Simulation summary

- WNi2 (space group C2/m): optB88-vdW (remark: doubtful: it includes the strain energy of another functional's geometry) formation energy per atom 0.00 eV/atom
- Cd₂Ni₂NbTi (space group P-3m1): PET-OMat-S (machine-learned potential) formation energy per atom -0.01 eV/atom
- Sn₃Zn₆In₂Sr₄Ge₅ (space group Fmm2): PET-MAD-S 1.6 (machine-learned potential) formation energy per atom -0.38 eV/atom
- Ga₂In₂GeO₈ (space group C2/m): r2SCAN meta-GGA formation energy per atom -1.93 eV/atom
- GaInSc₂O₆ (space group R3), R3 order with 33% unlike pairs: DFT (PBEsol) formation energy per atom -2.63 eV/atom
- GaInB₄ (space group Immm): DFT (PBEsol) formation energy per atom 0.44 eV/atom
- Fe₂Sc₇Te₂ (space group Imm2): optPBE-vdW (remark: doubtful: it includes the strain energy of another functional's geometry) formation energy per atom -0.51 eV/atom
- Ga₂CoIr₂FeMn₂ (space group P-4m2): MACE-MPA-0 (machine-learned potential) formation energy per atom -0.27 eV/atom